Calculated properties

Q: What does PBEsol give for Sn_Nb at the 1/2⟨111⟩ screw dislocation in cubic Nb [Im3̄m] (Burgers vector 1/2⟨111⟩, line along ⟨111⟩, one defect per 8.5 Å of line)?
A: The dNN(Sn) at the dislocation core is 2.81 angstrom, the Löwdin atomic charge of Sn at the dislocation core is -0.36 e, the distance from the dislocation core center to the most stable site is 3.2 angstrom and the excess Voronoi volume of the lowest-energy site, evaluated in the undecorated dislocation core is 0.8 %.

Q: What does r²SCAN give for an additional Sn atom dissolved in a-SiC:H (42% H) (charge +1, mean over cells' lowest sites) (remark: this method missed its lab check; the glass is a bond-switching model)?
A: The nearest-neighbour distance from Sn is 2.07 angstrom.